First-principles data

According to rev-vdW-DF2, Ti(C2H4)I3 adsorbed on the Al-terminated (110) surface of γ-TiAl (remark: this method missed its lab check; some starts fell apart, so it may be short-lived) has a formation energy ΔE_f with respect to solid titanium and gaseous CH4, HI and H2 of -3.75 eV. According to r2SCAN, an In atom (bonded to 6 O; 2.62 Å from the defect) at interstitial H (charge -1; as a hydroxyl; nearest metals Zn at 2.2 Å, In at 2.4 Å, In at 2.6 Å, Ga at 2.7 Å and Zn at 3.2 Å) in amorphous indium gallium zinc oxide with an atomic ratio of In:Ga:Zn = 4:1:1 (remark: such values missed their lab check, which had only other elements; a learned potential made the glass; the structure isn't a minimum in HSE06; metals trap two of the electrons, and in HSE06 such forms are almost never as stable as charge +1; includes a lasting rearrangement of the glass) has a ¹¹⁵In nuclear quadrupole coupling constant (C_Q) of -162 MHz and a quadrupole asymmetry parameter η of 0.76. According to r2SCAN, Cu on B's site in BN (space group F-43m) (charge -2, atom: N with 3 B at 1.48 Å and 1 Cu at 1.83 Å, 1.8 Å from the defect) has a ground-state Bader charge of N of -2.20 e and a shift in the QTAIM atomic charge of N from its value in the defect-free crystal of 0.03 e. According to transition-state theory on optB88-vdW//r2SCAN+rVV10, the reaction N-H* + MoO2Cl2 → N-MoO2Cl* + HCl at a full inhibitor layer of acetic acid (bound by AcOH + NH2* → C2H3O2* + NH3; 4.3 per nm²) on amorphous Si3N4 surface with 4.3 NH2 nm⁻² and 4.3 NH nm⁻² (1.16 nm² supercell, gas pressure 10 Pa) (remark: not checked against measurements; its edge-sharing tetrahedra may be unusually reactive; one patch of a glass that a learned potential made; the slab has a lower form; with estimated vibrations) has an Arrhenius activation energy of the reaction from the adsorbed state at 400 °C of 1.50 eV, a log10 of the first-order rate constant for reaction of the adsorbed species, in s⁻¹, at 400 °C of 2.0, a log10 of the rate constant of the reverse reaction in s⁻¹ at 400 °C of 7.2, an Arrhenius activation energy of the gaseous product's desorption step, 400 °C of 0.33 eV, a base-10 logarithm of the product desorption rate constant in s⁻¹ at 400 °C of 12.5 and a log10 of the probability of reaction per gas-surface collision at 400 °C of -7.5.